First-principles data

Crystal, Symmetry, Case, Functional, Surface energy [J/m2]
MnP-type NiSi, Pnma, "(100) surface, 12.8 Å film", PBE, 2.15